Simulation summary

[r2SCAN] CdSTe4Zn4 in I-4, tetragonal: hole conductivity effective mass (directional harmonic mean) = 0.275 m₀